{"compound": "wurtzite aluminum nitride", "space_group": "P6_3mc", "system": "substitutional boron on the aluminum site complexed with substitutional silicon on the aluminum site, charge 0, spin 1/2, about C1 symmetry, nucleus: B with 3 N at 1.59 Å and 1 Al at 2.46 Å, part of the defect and with the most spin", "method": "HSE06", "nuclear quadrupole coupling constant of ¹¹B [MHz]": 0.16, "local spin population from Voronoi analysis [electrons]": 0.475, "spin-up minus spin-down s occupation in the atom's PAW sphere [electrons]": 0.030, "p-orbital spin population in the atom's PAW sphere [electrons]": 0.235}